| Formula | Symmetry | Case | Theory | Remark | Result |
|---|---|---|---|---|---|
| Co<sub>3</sub>PtNi<sub>2</sub> | - | thin (100)-oriented layer, film thickness ~11 Å, plane indexed on the ordered lattice, Pd replacing the outermost Ni atoms | DFT-HSE06 | doubtful: the cells may be in different spin or electronic states, so their differences needn't come from the stated change | work function 4.33 eV |
| V3W | Fm-3m | neutral W vacancy, 32-atom cell, W-rich | DFT-HSE06 | doubtful: it includes the strain energy of another functional's geometry | formation energy 3.26 eV |
| Hf<sub>4</sub>RhPd<sub>3</sub> | Pm, no. 6 | - | DFT-r2SCAN | - | lattice constant a 5.409 Å; lattice constant b 4.402 Å; lattice constant c 6.142 Å |
| Nb2IrPd | P4/mmm | (110) surface, 7.9 Å film | v2-sregTM | - | work function 4.23 eV |
| Fe<sub>5</sub>Pt<sub>6</sub>Ni | Cmmm, no. 65 | neutral iron vacancy (site 1 of 3), 36-atom cell, chemical potentials of the pure elements | DFT-r2SCAN | - | formation energy 1.77 eV |
| SrPdIn | Pnma | Pt substituting for Pd, 1 in 8 | SOGGA11 | doubtful: it includes the strain energy of another functional's geometry | substitution energy -0.31 eV |
| MgZn<sub>2</sub>Se<sub>2</sub>Te(100) surface | Imm2, no. 44 | 8.3 Å thick film | DFT-r2SCAN | - | surface energy 0.34 J/m² |
| Rb<sub>2</sub>AgTaS<sub>4</sub>(010) surface | Fddd, no. 70 | 6.8 Å thick film | DFT-HSE06 | - | surface energy 0.16 J/m² |
| Hf4Ti4Ni3Pd | Pm | - | r2SCAN+rVV10 | - | formation energy -0.35 eV per atom |
| Mg<sub>2</sub>Sn<sub>2</sub>GeO<sub>8</sub> | C2, no. 5 | - | WC | - | energy of mixing from Mg2Ge3O8 and Mg2Sn3O8 in the C2/m structure 15.09 meV/atom |
| Heusler FeCo<sub>2</sub>Ga | - | germanium at the iron position, on 1 of 8 sublattice sites | DFT-r2SCAN | - | substitution energy 0.80 eV |
| Ta3Nb2C5 | Immm | neutral C vacancy (site 1 of 3), 50-atom cell | DFT-PBEsol | - | density of states within about 0.4 eV of the Fermi level 0.346 states/eV per atom |
| BaSrZn<sub>2</sub>O<sub>4</sub> | Amm2, no. 38 | - | rigid-ion Morse (force field) | - | volume 14.7 Å³ per atom |
| Rb3HCl2 | P-3m1 | (11-20) surface, 9.0 Å film | DFT-PBEsol | - | surface energy 0.23 J/m² |
| kusachiite (Bi<sub>2</sub>CuO<sub>4</sub>) | - | molybdenum at the bismuth position, on 1 of 8 sublattice sites | DFT-r2SCAN | not the ground state | lattice constant a 8.415 Å; lattice constant c 5.831 Å; mean distance from the doped site to its 4 nearest neighbours 1.876 Å; change in volume per atom -2.295 % |
| Y<sub>6</sub>S<sub>3</sub>Te<sub>5</sub>Se | Cm, no. 8 | - | r2SCAN+rVV10 | doubtful: it includes the strain energy of another functional's geometry | energy of mixing from Y2SSe2 and Y2STe2 in the R3m structure 13.69 meV/atom |
| Ga<sub>2</sub>AlP<sub>3</sub> | Pm, no. 6 | silicon at the aluminum position (site 1 of 2), on 1 of 4 sublattice sites | SCAN+rVV10 | doubtful: it includes the strain energy of another functional's geometry | substitution energy 2.04 eV |
| Sc<sub>5</sub>GeSeS<sub>4</sub> | C2/m, no. 12 | - | DFT (LDA) | doubtful: it includes the strain energy of another functional's geometry | formation energy -1.91 eV per atom |
| DyMn<sub>2</sub>Ge<sub>2</sub>(100) surface | I4/mmm, no. 139 | 3.9 Å thick film | PBEsol+SOC | - | work function 4.21 eV |
| La3LuAl4O12 | Im-3m | - | AM05 | doubtful | hole mass (harmonic mean over directions) 0.849 m_e |
| Pt2Pd5Al | Pbam | - | DFT-HSE06 | - | density of states within about 0.4 eV of the Fermi level 0.709 states/eV per atom |
| ε-Fe<sub>5</sub>Al<sub>8</sub> | - | silver at the iron position (13-fold site), on 1 of 10 sublattice sites | DFT-r2SCAN | - | substitution energy 1.00 eV |
| MgRh<sub>3</sub>In<sub>2</sub>(010) surface | Cmmm, no. 65 | 20.1 Å thick film | DFT-r2SCAN | - | density of states within about 0.2 eV of the Fermi level 0.374 states/eV per atom |
| Hf<sub>3</sub>Pt<sub>2</sub>Se<sub>10</sub> | C2/m, no. 12 | 2D slab, 2 ML | rVV10 | - | computed smallest direct gap 0.743 eV |
| Sn<sub>2</sub>BO<sub>3</sub>Br | P321, no. 150 | - | DFT-r2SCAN | - | mean electron effective mass 0.80 electron masses |
| Na<sub>3</sub>LiAu<sub>4</sub>Br<sub>8</sub> | R-3m, no. 166 | - | DFT-HSE06 | doubtful: it includes the strain energy of another functional's geometry | formation energy -0.97 eV per atom |
| Mg3La4 | Cmmm | Cd substituting for Mg, 1 in 12 | DFT-r2SCAN | - | density of states within about 0.4 eV of the Fermi level 1.296 states/eV per atom |
| Cd<sub>3</sub>Hg<sub>2</sub>SeTe<sub>4</sub>(11-20) surface | R3m, no. 160 | 6.8 Å thick film | PBEsol+D3(BJ) | - | ionization potential 5.23 eV |
| L12 Pt<sub>3</sub>Ag | Pm-3m, no. 221 | lead at the silver position, on 1 of 8 sublattice sites | MS2 | doubtful: it includes the strain energy of another functional's geometry | substitution energy -0.20 eV |
| Ga<sub>8</sub>TeSe<sub>5</sub>S<sub>2</sub> | P1, no. 1 | neutral antisite tellurium on the gallium sublattice (site 6 of 8), 32-atom cell, chemical potentials of the pure elements | r2SCAN+D4 | doubtful: it includes the strain energy of another functional's geometry | formation energy 2.94 eV |
| InAl<sub>3</sub>P<sub>3</sub>As | Cm, no. 8 | neutral indium vacancy, 48-atom cell, chemical potentials of the pure elements | DFT-r2SCAN | - | formation energy 4.62 eV |
| Ca<sub>3</sub>Ni<sub>4</sub>In<sub>4</sub>(001) surface | I-43m, no. 217 | 11.5 Å thick film | DFT-r2SCAN | - | work function 4.15 eV |